DFT results

[DFT-r2SCAN] oxygen vacancy near the SiO2/Si(001) interface, 0.0 Å into the Si from interface 1, total charge 0, reaction: Si-Si + H2 → Si-H + H-Si (remark: one path at one site in one model; the reactants have a lower arrangement; the products have a lower arrangement; only H's modes are counted; not checked against measurements): zero-point correction to the forward barrier (with hydrogen) = -0.073 eV, zero-point correction to the forward barrier (with deuterium) = -0.052 eV, zero-point correction to the reverse barrier (with hydrogen) = -0.142 eV, zero-point correction to the reverse barrier (with deuterium) = -0.101 eV, zero-point correction to the reaction energy (with hydrogen) = 0.069 eV, zero-point correction to the reaction energy (with deuterium) = 0.049 eV
[DFT-r2SCAN] a C dangling bond (backed by three Si) near the interface of SiO2 on the polar faces of 4H-SiC, 0.8 Å into the 4H-SiC from interface 2, the C face, (000-1), of 4H-SiC against SiO2, total charge 0, reaction: C• + HF → C-F + H (remark: one path at one site in one model; only H's modes are counted; not checked against measurements): zero-point correction to the forward barrier (with hydrogen) = -0.231 eV, zero-point correction to the forward barrier (with deuterium) = -0.163 eV, zero-point correction to the reverse barrier (with hydrogen) = 0.019 eV, zero-point correction to the reverse barrier (with deuterium) = 0.013 eV, zero-point correction to the reaction energy (with hydrogen) = -0.250 eV, zero-point correction to the reaction energy (with deuterium) = -0.177 eV